Simulation summary

[r²SCAN] Al3Ti (space group I4/mmm), Br bound to the Ti vacancy, Br coordinated by 3 Ti and 9 Al, one Al displaced from its lattice site onto the Ti sublattice: vibrational energy ħω of Br in the fixed host (lowest of three modes) = 19 meV, vibrational energy ħω of Br in the fixed host (middle of three modes) = 20 meV, vibrational energy ħω of Br in the fixed host (highest of three modes) = 21 meV
[r²SCAN] near-interface C vacancy at nitrided SiO2 on the polar faces of 4H-SiC, 3.8 Å into the 4H-SiC from interface 1, the Si face, (0001), of 4H-SiC against nitrided SiO2, at a site bonded to 4 Si (remark: one site in one model; shallow levels aren't counted): stable charge with the Fermi level at the VBM of 4H-SiC = 2 e, stable charge with the Fermi level at the CBM of 4H-SiC = -2 e
[HSE] Si dangling bond (backed by two Si and one O) with Sb in place of the Si near the interface of HfO2/SiO2 on Si(001), 0.5 Å deep in Si, interface 4, bottom Si(001)/SiO2 interface (remark: one site in one model; shallow levels aren't counted): stable charge across the gap of Si = 0.00 e
[DD-PBE0 on r2SCAN+rVV10 geometries] (Ca, Hf) co-substituted perovskite BaTiO3 (1 Ca on Ba sites and 1 Hf on Ti sites per 8 formula units), stress-free R3m structure, one SQS configuration (remark: not checked against measurements): computed band gap = 4.04 eV